Calculated properties

Crystal; Space group; System; Functional; Remark; Ea,eff for V_Mo-mediated diffusion along [001] at 300 °C (formation + migration) [eV]; Q_eff ∥ c (300 °C, Al antisite-vacancy pair, formation + migration) [eV]; Effective activation energy for divacancy-mediated diffusion along the c axis at 300 °C (formation + migration) [eV]
Al₈Mo₃; C2/m; Al excess of 0.2 at.%, monoclinic cell setting with β = 101°; r2SCAN + dilute-defect thermodynamics; "this method missed its lab check on diffusion in compounds; a lower path may exist; uses lower magnetic states in which it wasn't relaxed"; 4.86; 5.66; 5.94